DFT results

1. ordered Ta₀.₅Nb₀.₅MoCo₆ in P6̄m2, +1% (0001) biaxial strain: LAK (remark: doubtful) magnetic moment per atom 0.5 Bohr magnetons per atom